Calculated properties

Within r2SCAN, neutral Bi_{i} in Bi2Ti6N (space group P-3m1, trigonal) (27 atoms/cell) is found to have a maximum atomic displacement in the host lattice of 0.938 angstrom.
A neutral H interstitial in Fe2TlS2 (space group I4/mmm) (25-atom cell) was studied in r2SCAN, where its maximum atomic displacement in the host lattice equals 0.234 angstrom.
Within r2SCAN, neutral C_{i} in In5Te6 (space group C2/m, monoclinic) (33 atoms/cell) is found to have a maximum atomic displacement in the host lattice of 0.999 angstrom.
Neutral Sb_{i} in SbTeI (space group C2/m, monoclinic) (36 atoms/cell) was studied in r2SCAN+D3(BJ), where its maximum atomic displacement in the host lattice equals 1.206 angstrom.